Computed values

Compound & Symmetry & System & Method & Remark & Result \\
\hline
Cu₄CdMgSn₂S₈ & P4̄2m & - & PBEsol & - & E_form -0.54 eV atom⁻¹ \\
PbGe₉ & Imm2 & - & PET-OMat-S (machine-learned potential) & - & Voigt–Reuss–Hill shear modulus 33.86 GPa; Hill Young's modulus EH 83.02 GPa \\
PtNiGeSi & Pmn2₁ & - & LDA & - & E_form -0.53 eV atom⁻¹ \\
CsRb & P4/mmm & (001) biaxial strain, ε∥ = -3.6%, ε⊥ = 0 & AM05 & - & DOS within ~0.2 eV of EF 1.005 states/eV per atom; average electron speed at the Fermi level 4.614 10⁵ m/s \\
CoZnO₂ & P3m1 & -0.75% isotropic strain within the (0001) plane & PET-OMat-S (machine-learned potential) & not the ground state & total energy per atom referenced to zero strain 0.956 meV per atom; mean in-plane normal stress in the tension-positive convention -1.611 GPa \\
TiSn₃S₄Te₄ & C2/m & sheared by +3.6% between the [100] and [010] axes & LDA & - & calculated VBM–CBM gap 0.00 eV \\
Hf2ZrCN2 & Imm2 & +1% biaxial strain in the (001) plane & LDA & - & DOS within ~0.2 eV of EF 0.264 states/eV per atom; total energy per atom referenced to zero strain 4.164 meV per atom; mean in-plane normal stress in the tension-positive convention 5.763 GPa \\
Hf2Zr2Si3Ge & Pm & -1.2% biaxial strain in the (001) plane & PBEsol & - & lattice parameter along the a axis 5.210 Å; b 3.701 Å; c-axis length 7.506 Å; mass density 8.513 g/cm3; mean nearest-neighbor separation 2.559 Å; shortest Zr–X distance (X in the first shell) 2.650 Å \\
Pb₆SnSe₇ & I4/mmm & - & PBE & without LO-TO splitting & highest optical phonon frequency at Γ 143 cm^-1 \\
Zr3HfO8 & Amm2 & - & PBE & - & volume 11.5 Å³ per atom \\
BeCe₂As₂Te & P6̄m2 & pressurized to 6 GPa & r2SCAN & - & net spin moment 0.33 μ_B/atom \\
MoWO₆ & P4mm & +2.4% isotropic strain within the (110) plane & WC & doubtful: the cells may differ in a second way, such as a distortion that only some of them made, so their differences needn't come from the stated change & direction-averaged hole mass mh (harmonic mean) 1.551 m0; total energy per atom referenced to zero strain 18.49 meV per atom \\
Cs₂NaYF₆ & Fm3̄m & - & r2SCAN & doubtful & direction-averaged hole mass mh (harmonic mean) 8.828 m0 \\
GaAlN₂ & P3m1 & -2.4% isotropic strain within the (0001) plane & r2SCAN & - & total energy per atom referenced to zero strain 20.23 meV per atom; mean in-plane normal stress in the tension-positive convention -12.43 GPa \\
Na₇Ni₅AgO₁₀ & Cm & - & PBE+U & - & net spin moment 0.26 μ_B/atom \\
In₂AlGaAs₄ & Pm & +0.75% isotropic strain within the (010) plane & PBE & - & longest In bond length in the first coordination shell 2.685 Å; ε⊥ (normal to the (010) plane) -0.475 % \\
WMo₂N₃ & P6₃/mmc & pressurized to 2.5 GPa & MACE-MPA-0 (machine-learned potential) & - & volume 9.9 Å³ per atom \\
ZrSi₅C₃Ge₃ & Pm & pressurized to 16 GPa & SCAN & - & DOS within ~0.4 eV of EF 0.221 states/eV per atom \\
W₂MoSe₆ & - & free-standing 2D crystal, in the W₂MoS₆ lattice & PBEsol & - & IP 5.10 eV \\
Pt₅TlSi & P4/mmm & +2.25% isotropic strain within the (001) plane & PBEsol & - & DOS within ~0.2 eV of EF 0.565 states/eV per atom; total energy per atom referenced to zero strain 14.99 meV per atom; mean in-plane normal stress in the tension-positive convention 6.216 GPa \\
MgAl₂H₈ & - & free-standing 2D crystal, both in-plane lattice constants changed by +0.5% & r2SCAN & - & electron band mass 0.40 m0 \\
MnCoS₂ & R3̄m & [0001] axis strained uniaxially by -1% & PBEsol & - & lattice parameter along the a axis 3.431 Å; c-axis length 15.82 Å; mass density 5.499 g/cm3; mean nearest-neighbor separation 2.346 Å; shortest S–X distance (X in the first shell) 2.309 Å; longest S bond length in the first coordination shell 2.454 Å \\
LiSi₂ & P3̄m1 & - & WC & without LO-TO splitting & highest optical phonon frequency at Γ 483 cm^-1 \\
Li₇NbO₆ & R3 & +3% isotropic strain within the (101̄0) plane & PBEsol & - & c-axis length 14.96 Å; mass density 2.964 g/cm3; mean nearest-neighbor separation 1.932 Å; shortest O–X distance (X in the first shell) 1.873 Å; longest O bond length in the first coordination shell 2.139 Å; ε⊥ (normal to the (101̄0) plane) -2.113 % \\
TaNbC₂ & P6̄m2 & -1.6% isotropic strain within the (0001) plane & r2SCAN+SOC & - & volume 11.2 Å³ per atom \\
Li₂Co₃F₈ & R3̄m & - & rev-vdW-DF2 & - & mass density 3.796 g/cm3; mean nearest-neighbor separation 2.004 Å; lattice parameter along the a axis 5.904 Å; c-axis length 14.90 Å; Co-site bond length averaged over the 6 nearest neighbours 2.036 Å \\
MgCdCuO3 & P3m1 & - & PBEsol & - & E_form -1.34 eV atom⁻¹ \\
CsAu & Pm3̄m & [111] axis strained uniaxially by -1.5% & PET-OMAD-S (machine-learned potential) & - & total energy per atom referenced to zero strain 0.706 meV per atom; uniaxial stress (tension positive) -0.424 GPa \\
Fe₂NiO₃ & C2/m & - & r2SCAN & - & net spin moment 0.00 μ_B/atom \\
Ga₂NP & P3m1 & pressurized to 10 GPa & PBE & - & DOS within ~0.2 eV of EF 0.074 states/eV per atom \\
BaIn₂Te₄ & - & free-standing 2D crystal, in the BaBi₂Te₄ lattice & PBEsol & - & electron band mass 0.30 m0 \\
ScInN₂ & P4/mmm & [110] axis strained uniaxially by +1% & PBEsol & - & total energy per atom referenced to zero strain 0.902 meV per atom; uniaxial stress (tension positive) 2.543 GPa \\